r2SCAN molecular dynamics gives the recoil ejection of Al from the surface of Al(100) without adsorbates (primary knock-on atom: outermost Al with 8 Al–Al bonds to the surface, 4.473 eV along the outward normal, 1.27 nm² simulation cell, 0 K, one trajectory) an atomic-sphere magnetic moment of the Al at t = 9.34 fs of 0.00 Bohr magnetons, an atomic-sphere magnetic moment of the Al at t = 19.43 fs of 0.00 Bohr magnetons, an atomic-sphere magnetic moment of the Al at t = 28.42 fs of 0.00 Bohr magnetons, an atomic-sphere magnetic moment of the Al at t = 40.16 fs of 0.00 Bohr magnetons, an atomic-sphere magnetic moment of the Al at t = 53.35 fs of 0.00 Bohr magnetons and an atomic-sphere magnetic moment of the Al at t = 65.9 fs of 0.00 Bohr magnetons.